DFT results

wurtzite AlN (P63mc), Li on Al's site, charge +1, spin 3/2, about C3v symmetry, nucleus: Al with 4 N at 1.87 to 1.91 Å, 3.14 Å from the atom with the most spin, mean of 3 alike; HSE06; aluminum-27 nuclear quadrupole coupling eQV_zz/h -2.54 MHz; nuclear quadrupole coupling asymmetry η 0.84; site spin magnetisation (Voronoi-cell integration) -0.001 electrons; site-projected net spin of s character (PAW sphere) -0.001 electrons; d contribution to the site's PAW-sphere spin magnetisation 0.001 electrons
alpha-Al2O3 (No. 167), carbon-copper pair (C_O–Cu_i), charge +1, spin 1, about C1 symmetry, nucleus: Al with 5 O at 1.83 to 2.03 Å and 1 C at 2.11 Å, 2.11 Å from the atom with the most spin; HSE06; aluminum-27 nuclear quadrupole coupling eQV_zz/h -4.29 MHz; nuclear quadrupole coupling asymmetry η 0.07; site spin magnetisation (Voronoi-cell integration) 0.060 electrons; site-projected net spin of s character (PAW sphere) 0.010 electrons; l = 1 component of the spin population in the atom's PAW sphere 0.020 electrons; d contribution to the site's PAW-sphere spin magnetisation 0.012 electrons